Q: What does HSE give for Ba2IrO5 [Pnma]?
A: The computed direct gap E$_{g}$^dir is 2.06 eV.

Task: estimate the HSE result for Zr$_{3}$SiO$_{8}$ [#121].
Answer: computed direct gap E$_{g}$^dir 5.89 eV

Q: What does HSE give for Ga$_{4}$HgAs$_{4}$Se [#160]?
A: The computed direct gap E$_{g}$^dir is 0.90 eV.

Task: estimate the HSE result for rubidium hexafluoroarsenate(V) (RbAsF$_{6}$) [#148].
Answer: computed direct gap E$_{g}$^dir 8.34 eV and computed E$_{g}$ (with SOC) 8.33 eV